First-principles data

Compound  Case  Functional  Remark  Net s spin on the atom (in its PAW sphere) [electrons]  Net p spin on the atom (in its PAW sphere) [electrons]
InGaZnO4 in the amorphous phase  O atom (neighbours Ga at 1.81 Å (which has 3 O), Zn at 2.06 Å (4 O), In at 2.19 Å (5 O); 2.81 Å from the defect) at an O vacancy (charge +1; the missing O was bonded to 1 In, 1 Ga and 2 Zn; nearest metals Ga at 1.8 Å, Zn at 2.1 Å, Zn at 2.1 Å, In at 2.7 Å and In at 3.2 Å)  r2SCAN meta-GGA  a learned potential made the glass; this form is never the stable one in HSE06  0.006  0.080